Simulation summary

HISS+SOC run on Ta5Cr intermetallic (space group #65) finished: calculated band-gap energy = 0.0 eV
PET-OMat-S (machine-learned potential) run on ScTa4Fe5 (space group P4/mmm), (110) surface, 8.6 Å film finished: E_surf = 2.2 J m-2
DFT-r2SCAN run on BiSeBr, As substituting for Se in a sheet, 1 in 12 (remark: doubtful) finished: VBM depth below vacuum = 6.2 eV
DFT-r2SCAN run on L10 titanium aluminide, lead-for-titanium substitution, substitution level 1/16 finished: a = 2.824 Å, length of lattice vector c = 4.108 Å, avg. dopant–NN distance (12 neighbors) = 2.908 Å, change in cell volume per atom = 2.002 %